First-principles data

DD-PBE0 on HSE06 geometries predicts that S on O's site next to Y on Hf's site in monoclinic HfO2 (space group P21/c) (charge 0, spin 1/2, on the O site with 3 Hf at a mean 2.08 Å, about C1 symmetry) (remark: this charge is never the stable one) has a N↑ − N↓ summed over all Hf atoms of 0.00 electrons, a N↑ − N↓ summed over all O atoms of 0.42 electrons, a N↑ − N↓ summed over all S atoms of 0.56 electrons and a N↑ − N↓ summed over all Y atoms of 0.02 electrons.